DFT results

the gas-phase dissociative ionization e⁻ + Mo(NtBu)2(NMe2) → Mo(NtBu)2⁺ + NMe2 + 2 e⁻; ωB97M-V//ωB97X-D3(BJ) (remark: not checked against measurements); thermodynamic threshold (T = 0 K) 9.87 eV
the gas-phase ion-pair formation e⁻ + WO(OH)2 → WO(OH)⁺ + OH⁻ + e⁻; r2SCAN-D4//ωB97X-D3(BJ) (remark: not checked against measurements); thermodynamic threshold (T = 0 K) 11.58 eV